Calculated properties

When carbon substituting for oxygen together with added hydrogen near the amorphous Al$_{2}$O$_{3}$/amorphous In$_{3}$GaZn$_{2}$O$_{8}$ interface (5.3 Å into the amorphous In3GaZn2O8 from interface 1) is calculated with HSE06 (remark: one site in one model; includes a wider rearrangement of the stack; an unsure charge correction; the passivant doesn't stay bonded at the defect; its depth differs with its charge; not checked against measurements), the E$_{b}$ (positive if bound) vs. interstitial H 5.3 Å into amorphous In$_{3}$GaZn$_{2}$O$_{8}$, E$_{F}$ at the valence band maximum of amorphous In$_{3}$GaZn$_{2}$O$_{8}$ is -0.57 eV, the H dissociation energy to interstitial H 5.3 Å into a-In$_{3}$GaZn$_{2}$O$_{8}$, E$_{F}$ at mid-gap of a-In$_{3}$GaZn$_{2}$O$_{8}$ is -0.57 eV and the binding energy of H relative to interstitial H at 5.3 Å into the amorphous In$_{3}$GaZn$_{2}$O$_{8}$, positive for bound, E$_{F}$ at the a-In$_{3}$GaZn$_{2}$O$_{8}$ CBM is -0.57 eV.